First-principles data

With DFT (r2SCAN), we obtain for monoclinic Ta2Al2FeMn3N8 in Pc, no. 7 a volume of 12.3 Å^3/atom.
With hybrid DFT (HSE06), we obtain for Cs2Pb2O3 in I41/a a volume of 36.7 Å^3/atom.